Computed values

## BL WS$_{2}$ (SG #160)
r²SCAN+rVV10 results
remark: this method failed a lab check: work of separation
work of separation W$_{sep}$: 0.339 J/m^2